Calculated properties

PdHgCl6 [R-3, no. 148] by r2SCAN+rVV10 => elastic shear modulus 13 GPa, Young's modulus of elasticity 35 GPa
NbNa3O4 [P2/c, no. 13] by r2SCAN => elastic shear modulus 50.5 GPa, Young's modulus of elasticity 124 GPa
PbHgAu4P4 [P21/m, no. 11] by r2SCAN+rVV10 => elastic shear modulus 29 GPa, Young's modulus of elasticity 78 GPa
KSi2As3 [C2/m] by r2SCAN => elastic shear modulus 20 GPa, Young's modulus of elasticity 48 GPa
Sr2CaBe3Ge3 [P-6m2] by r2SCAN => elastic shear modulus 49.1 GPa, Young's modulus of elasticity 115 GPa
SnLuLi [F-43m, no. 216] by r2SCAN => elastic shear modulus 39 GPa, Young's modulus of elasticity 94 GPa
YPd2 [Fd-3m] by r2SCAN => elastic shear modulus 44.3 GPa, Young's modulus of elasticity 119 GPa
Sn13Mg3 [Im-3m, no. 229] by PBE => elastic shear modulus 6 GPa, Young's modulus of elasticity 17 GPa
Sb2C6AsF9 [P1, no. 1] by r2SCAN+rVV10 => elastic shear modulus 33 GPa, Young's modulus of elasticity 82 GPa
Zn6Ir [Cmmm, no. 65] by r2SCAN => elastic shear modulus 62 GPa, Young's modulus of elasticity 159 GPa
Hg2Lu [P6/mmm, no. 191] by r2SCAN => elastic shear modulus 31 GPa, Young's modulus of elasticity 83 GPa
CePtBi [P63mc] by r2SCAN => elastic shear modulus 36 GPa, Young's modulus of elasticity 93 GPa